Computed values

- Hg2SeTe (Pmmn): PET-OMat-S (machine-learned potential) formation energy -0.01 eV per atom